Simulation summary

Crystal  Case  Method  Remark  log10 uptake rate on Ru(0001) minus log10 uptake rate on SiOCH at 150 °C  log10 uptake rate on Ru(0001) minus log10 uptake rate on SiOCH at 250 °C  log10 uptake rate on Ru(0001) minus log10 uptake rate on SiOCH at 350 °C
bare Ru(0001) versus methylated amorphous SiO₂ (a model of SiOCH), with 2.8 Si-CH₃ and 1.4 OH per nm²  initial uptake of bis(2,4-dimethylpentadienyl)ruthenium after the inhibitor aniline (100 Pa; a full layer wherever it stays), precursor supplied at 10 Pa  transition-state theory on rev-vdW-DF2//r2SCAN+rVV10 (no better than guessing on published processes)  this method missed its lab check on sticking probabilities; first steps on ideal surfaces, not a film's selectivity; one patch of a glass that a learned potential made; the slab may have a lower form; this approach missed its lab check on selectivity; uptake on Ru(0001) may be too high; uptake on SiOCH is rough  4.4  3.2  2.3